{"compound": "emplectite (CuBiS₂)", "system": "+3.6% biaxial strain in the (001) plane", "method": "GGA-PBE", "remark": "doubtful: the gap is so narrow that the bands may be inverted", "electron effective mass [m_e]": 0.34}